{"formula": "Si(100)-2×1 fully terminated by H–Si–Si–H dimers", "case": "reaction Si-H* + B(OEt)3 → Si-B(OEt)2* + EtOH (ligand exchange on a hydrogen-ended surface), 1.18 nm² cell", "xc": "HSE06-D3(BJ)//r2SCAN+rVV10", "remark": "not checked against measurements", "adsorption energy E_ads of the reactant (negative = exothermic) [eV]": -0.62, "E(separated products) − E(separated reactants) [eV]": 0.94, "reaction energy from separated reactants to separated products at the most favorable site found [eV]": 0.82, "E(adsorbed products before desorption) − E(separated reactants) [eV]": 0.61, "gaseous product desorption energy [eV]": 0.33}
{"formula": "H/Ge(100)-(2×1) with H-Ge-Ge-H dimers", "case": "etch step (*Ge)2(*GeH)Ge(NH2) + HF(g) → (*Ge)2GeF(NH2) + *GeH2 (HF breaking the Ge-Ge dimer bond), 1.28 nm² cell", "xc": "HSE06-D3(BJ)//r2SCAN+rVV10 with a ωB97M-V cluster correction", "remark": "not checked against measurements", "adsorption energy E_ads before reaction (negative = exothermic) [eV]": -0.68, "relative energy of the product (separated reactants = 0) [eV]": -0.65}
{"formula": "a-SiO2 with free OH at 1.4 per nm²", "case": "ligand transfer O* + COF2 → O-COF* + F*, which hands F to a top Si atom (originally bonded to 4 O), 1.45 nm² cell", "xc": "HSE06-D3(BJ)//r2SCAN+rVV10", "remark": "not checked against measurements; one patch of a glass that a learned potential made; the site is in a strained three-membered ring; the surface is metastable, as it has a lower form", "E_ads before reaction (negative = bound) [eV]": -0.34, "energy of reaction, separated reactants to product [eV]": -2.24}
{"formula": "LaF3(0001) surface", "case": "ligand transfer F* + SiI4 → I* + SiFI3, which hands I to a top La atom (originally bonded to 9 F), 1.33 nm² cell", "xc": "RPBE//r2SCAN+rVV10", "remark": "not checked against measurements", "E_ads before reaction (negative = bound) [eV]": 0.38}
{"formula": "hydroxylated hexagonal La2O3(0001), with 10.0 OH per nm²", "case": "reaction OH* + N2H4 → NHNH2* + H2O (surface group's replacement), 1.20 nm² cell", "xc": "r2SCAN+rVV10", "remark": "not checked against measurements", "E_ads before reaction (negative = bound) [eV]": -0.87, "energy of reaction between isolated reactants and isolated products [eV]": 0.77, "reaction energy at the most stable site found, from separated reactants to separated products [eV]": 0.59, "energy of reaction from isolated reactants to adsorbed products, before any product desorbs [eV]": 0.18, "product desorption energy [eV]": 0.59}
{"formula": "MgF2(110) surface", "case": "ligand transfer F* + B(CH3)3 → CH3* + BF(CH3)2, which hands CH3 to a top Mg atom (originally bonded to 5 F), 1.58 nm² cell", "xc": "rev-vdW-DF2//r2SCAN+rVV10", "remark": "not checked against measurements", "E_ads before reaction (negative = bound) [eV]": -0.62, "energy of reaction from the isolated reactants to the adsorbed products, without desorption [eV]": 1.32, "reaction energy from the separated reactants to the separated products, in the surface's lowest form found [eV]": 1.89}
{"formula": "clean β-Si3N4(0001) surface", "case": "etch step Br2(g) → Br (on 1 N and 1 Si) + Br (on 1 Si) (Br2 breaking its Br-Br bond), 1.50 nm² cell", "xc": "HSE06-D3(BJ)//r2SCAN+rVV10", "remark": "not checked against measurements; the surface is metastable, as it has a lower form", "adsorption energy E_ads before reaction (negative = exothermic) [eV]": -1.47, "relative energy of the product (separated reactants = 0) [eV]": -1.82, "energy of the same dissociation from the separated reactants to its lowest product found, which may be bonded otherwise than in the equation [eV]": -2.43}
{"formula": "otherwise H-covered 3C-SiC(001)-2×1", "case": "reaction C3H8(g) → CH(CH3)2* + H* (dissociative adsorption) at the two atoms of one dimer (bare Si and bare Si), 1.52 nm² cell", "xc": "RPBE//r2SCAN+rVV10", "remark": "not checked against measurements", "E_ads before reaction (negative = bound) [eV]": 0.24, "product energy referenced to the separated reactants [eV]": -1.46}
{"formula": "amorphous InGaZnO4 with 6.9 × 10¹⁴ OH groups/cm²", "case": "reaction O-H* + Zr(NEtMe)4 → O-Zr(NEtMe)3* + HNEtMe (first ligand exchange), 1.16 nm² cell", "xc": "HSE06-D3(BJ)//r2SCAN+rVV10", "remark": "not checked against measurements; crowded by its periodic images; one patch of a glass that a learned potential made", "adsorption energy E_ads of the reactant (negative = exothermic) [eV]": -2.39}
{"formula": "Si0.5Ge0.5(100)-(2×1), with one F on each dimer atom", "case": "etch step F2(g) → F (on a further Ge) + F (on its neighbour Si and the site's own Ge), with the surface's Si-Ge (the named bond) parted (the first reaction of F2 near the Ge-Si back bond of (*Si)2(*SiF)GeF), near the site: one Si atom starts bonded to Si at 2.35, Ge at 2.39, Ge at 2.40, Ge at 2.40 Å, 1.22 nm² cell", "xc": "rev-vdW-DF2//r2SCAN+rVV10", "remark": "not checked against measurements; one random arrangement of the alloy", "E_ads before reaction (negative = bound) [eV]": -0.19, "energy of reaction, separated reactants to product [eV]": -4.86}
{"formula": "pristine rutile TiO2(110)", "case": "ligand transfer O* + SF4 → O-SF3* + F*, which hands F to a top Ti atom (originally bonded to 5 O), 1.15 nm² cell", "xc": "ωB97M-V//r2SCAN+rVV10", "remark": "not checked against measurements; sensitive to the slab's thickness", "E_ads before reaction (negative = bound) [eV]": -0.88, "energy of reaction, separated reactants to product [eV]": -1.57}
{"formula": "clean (110) surface of InP", "case": "reaction H2O → OH* + H* (dissociative adsorption), 1.47 nm² cell", "xc": "RPBE//r2SCAN+rVV10", "remark": "not checked against measurements", "E_ads before reaction (negative = bound) [eV]": -0.49, "product energy referenced to the separated reactants [eV]": 0.80, "reaction energy relative to the separated reactants, product at the best site found [eV]": -0.06}
{"formula": "H-terminated diamond(100)-(2×1), one H per dimer atom", "case": "etch step (*C)2(*CH)CH + H2O(g) → (*C)2(*CH)C(OH) + H2(g) (H2O replacing H), 1.01 nm² cell", "xc": "HSE06-D3(BJ)//r2SCAN+rVV10 with a CCSD(T) cluster correction", "remark": "not checked against measurements", "adsorption energy E_ads before reaction (negative = exothermic) [eV]": -0.10, "E(separated products) − E(separated reactants) [eV]": 0.89, "ΔE_rxn from isolated reactants to adsorbed products (before desorption) [eV]": 0.83, "desorption energy of the gas-phase product [eV]": 0.07}
{"formula": "hydroxylated m-HfO2(-111) (2.3 terminal OH nm⁻², 2.3 bridging OH nm⁻²)", "case": "reaction O-Co(C5H5)* + H2O → O-Co(OH)* + CpH (co-reactant's ligand exchange; following O-H* + CoCp2 → O-Co(C5H5)* + CpH; the grafted Co is bonded to two O of the surface), 1.31 nm² cell", "xc": "ωB97M-V//r2SCAN+rVV10", "remark": "not checked against measurements", "E_ads before reaction (negative = bound) [eV]": -1.38, "energy of reaction between isolated reactants and isolated products [eV]": 0.23, "energy of reaction from isolated reactants to adsorbed products, before any product desorbs [eV]": -0.53, "product desorption energy [eV]": 0.76}
{"formula": "hexacoordinate site on the (01-12) face of GaF3", "case": "ligand transfer F* + TiCl4 → Cl* + TiFCl3, which hands Cl to a top Ga atom (originally bonded to 6 F), 2.01 nm² cell", "xc": "ωB97M-V//r2SCAN+rVV10", "remark": "not checked against measurements", "E_ads before reaction (negative = bound) [eV]": -1.57, "E_rxn, isolated reactants to isolated products [eV]": -0.32, "energy of reaction from the isolated reactants to the adsorbed products, without desorption [eV]": -0.91, "E_des of the gaseous product [eV]": 0.59, "reaction energy from the separated reactants to the separated products, in the surface's lowest form found [eV]": -0.50}
{"formula": "bare Al(111)", "case": "reaction WF6 → WF5* + F* (dissociative adsorption), 1.10 nm² cell", "xc": "RPBE//r2SCAN+rVV10", "remark": "not checked against measurements", "E_ads before reaction (negative = bound) [eV]": -0.41, "product energy referenced to the separated reactants [eV]": -0.30}
{"formula": "α-phase AlF3(11-20)", "case": "ligand transfer F* + Hhfac → hfac* + HF, which hands hfac to a top Al atom (originally bonded to 5 F), 1.39 nm² cell", "xc": "ωB97M-V//r2SCAN+rVV10", "remark": "not checked against measurements", "E_ads before reaction (negative = bound) [eV]": -1.86, "E_rxn, isolated reactants to isolated products [eV]": -1.32, "energy of reaction from the isolated reactants to the adsorbed products, without desorption [eV]": -0.86}
{"formula": "surface-fluorinated bixbyite In2O3(111) (F coverage: 3.4 atoms/nm²)", "case": "ligand transfer F* + SiBr4 → Br* + SiFBr3, which hands Br to a top In atom (originally bonded to 3 O and 3 F), 1.78 nm² cell", "xc": "RPBE//r2SCAN+rVV10", "remark": "not checked against measurements; the reagent may bind far more strongly at the surface's O", "E_ads before reaction (negative = bound) [eV]": 0.57}
{"formula": "(0001) surface of α-Al2O3, hydroxylated with 15.3 bridging OH per nm²", "case": "reaction O-H* + TiI4 → O-TiI3* + HI (first ligand exchange), 1.37 nm² cell", "xc": "RPBE//r2SCAN+rVV10", "remark": "not checked against measurements", "adsorption energy E_ads of the reactant (negative = exothermic) [eV]": 0.51, "E(separated products) − E(separated reactants) [eV]": 0.47, "reaction energy from separated reactants to separated products at the most favorable site found [eV]": -0.05, "E(adsorbed products before desorption) − E(separated reactants) [eV]": 0.45, "gaseous product desorption energy [eV]": 0.02}
{"formula": "hydrogen-covered AlN(000-1)", "case": "reaction Zn(C2H5)2(g) + H* → ZnC2H5* + C2H6(g) (exchange with a surface group; the molecule's C atom bonds to the surface group's H atom, and the rest of the molecule stays on the surface) at a surface N atom, H on three top atoms in four, 1.00 nm² cell", "xc": "HSE06-D3(BJ)//r2SCAN+rVV10", "remark": "not checked against measurements", "adsorption energy E_ads of the reactant (negative = exothermic) [eV]": -1.40, "E(separated products) − E(separated reactants) [eV]": -1.11, "E(adsorbed products before desorption) − E(separated reactants) [eV]": -1.43, "gaseous product desorption energy [eV]": 0.32}
{"formula": "β-ZrF4 (-111) facet", "case": "ligand transfer F* + Al(C2H5)3 → C2H5* + AlF(C2H5)2, which hands C2H5 to a top Zr atom (originally bonded to 6 F), 1.80 nm² cell", "xc": "ωB97M-V//r2SCAN+rVV10", "remark": "not checked against measurements", "E_ads before reaction (negative = bound) [eV]": -1.01, "E_rxn, isolated reactants to isolated products [eV]": 0.15, "energy of reaction from the isolated reactants to the adsorbed products, without desorption [eV]": -0.87, "E_des of the gaseous product [eV]": 1.02}
{"formula": "fluorinated wurtzite ZnO(10-10), with 11.9 F per nm²", "case": "ligand transfer F* + WCl6 → Cl* + WFCl5, which hands Cl to a top Zn atom (originally bonded to 4 F and 1 O), 1.34 nm² cell", "xc": "r2SCAN+rVV10", "remark": "not checked against measurements; the surface is metastable, as it has a lower form", "E_ads before reaction (negative = bound) [eV]": -0.63, "E_rxn, isolated reactants to isolated products [eV]": -0.80, "energy of reaction from the isolated reactants to the adsorbed products, without desorption [eV]": -1.05, "E_des of the gaseous product [eV]": 0.25}